Computed values

Crystal	Space group	Functional	Total magnetic moment per atom [μB/atom]
hexagonal YNiTl	P6̄2m	r²SCAN	0.00
tetragonal K₅Ir₄Zn₂As₆	I4/mmm	r²SCAN+rVV10	0.00
monoclinic Ca₂AgSi	C2/m	r²SCAN	0.00
monoclinic HfNb₄Sb₃Te	Cm	r²SCAN	0.00